formula, symmetry, case, functional, 3rd-order/2nd-order force ratio in percent for thermal displacements with classical statistics, percent 4-phonon contribution to τ⁻¹ of heat-carrying phonons, percentage of lattice thermal conductivity from wave-like tunnelling
InRhF₆, R3̄, 600 K, DFT (r2SCAN), 25, 19, 11
Ca₃La₃(BO₃)₅, P6₃mc, 600 K, DFT (r2SCAN), 19, 14, 58